Calculated properties

| Formula | Space group | System | Method | Result |
|---|---|---|---|---|
| Sr2NbTiO6 | P4/mmm | +0.75% shear strain between [110] and [001] | CHGNet 0.3.0 (machine-learned potential) | strain energy E_s 0.117 meV per atom; tangential stress 0.365 GPa |
| Pb2AlNbO6 | P4/mmm | - | GW (G0W0@PBE) | theoretical electronic band gap 2.2 eV |
| tetragonal WNiCuAl | #99 | with the lattice vectors of TiNiCuAl | WC | theoretical electronic band gap 0.0 eV |
| orthorhombic Cu3TaAs2I2 | #35 | - | PET-MAD-S 1.6 (machine-learned potential) | G_VRH 18.39 GPa; isotropic Young's modulus in the Voigt–Reuss–Hill (VRH) scheme 45.38 GPa; ν_H 0.234; isotropic aggregate V_P 2.890 km/s; shear sound speed (polycrystalline) 1.703 km/s; Debye temperature (elastic) 191.2 K |